Computed values

When the (Zn(Ga) + Vac(As)) complex in zinc-blende GaAs (F-43m, no. 216) (charge -1, spin 1/2, about Cs symmetry, nucleus: As with 4 Ga at 2.44 to 2.52 Å, 5.96 Å from the atom with the most spin, mean of 2 alike) is calculated with PBEsol on HSE06 geometries (remark: this charge is never the stable one; the isotropic part lacks core polarization; in a test radical the isotropic part was over 25% off the all-electron value), the A_iso(⁷⁵As) is 121 MHz and the ⁷⁵As anisotropic hyperfine constant b (A∥ = a + 2b) is 6.38 MHz.